With r2SCAN+rVV10, we obtain for Ag2CdO(CO3) in Pmma a density of 6.27 g/cm3, an energy relative to competing phases of 137 meV atom⁻¹ and an E_coh of 4.24 eV atom⁻¹. Calculations on Fe2Cr3O12 in R-3 with r2SCAN+U yield a highest magnetic moment on any atom of 3.98 μB, a magnetic polarization J of 0.00 T and an energy advantage of parallel spin alignment over the best alternative arrangement of -8 meV per magnetic atom. With r2SCAN, we obtain for the (0001) surface of KAl11O16F2 in R-3m a surface energy γ of 0.2 J/m^2. With r2SCAN, we obtain for Zr6N5 in C2/m a formation energy per atom of -1.8 eV atom⁻¹.